First-principles data

Task: estimate the DFT (PBEsol) result for substitutional Cr on the Mn site (site 1 of 2) in Ni5Mn (space group Fmmm, no. 69) (1 in 8) (remark: doubtful: it relaxed to a cell whose proportions differ from the given one's by over 8%).
Answer: N(E) within ~0.4 eV of EF 1.396 states/eV per atom, degree of spin polarisation around EF -38.53 %, cell spin magnetic moment 16.56 μ_B and largest local spin magnetic moment μ_spin 2.711 μ_B

Task: estimate the DD-r2SCANH result for a neutral In vacancy (5-fold site) in Cd2In2O5 (space group R3m) (36-atom cell).
Answer: cell spin magnetic moment 3 μ_B and largest local spin magnetic moment μ_spin 0.840 μ_B

Q: What does HSE06 hybrid DFT give for substitutional Ir on the Hf site in scheelite-type HfGeO4 (1 in 10) (remark: doubtful: two programs disagree under PBEsol)?
A: The energy of substitution is 11.54 eV.

Task: estimate the HSE06 hybrid DFT result for substitutional As on the Ru site in Al3Ru2 (space group I4/mmm, no. 139) (25% As).
Answer: N(E) within ~0.4 eV of EF 0.160 states/eV per atom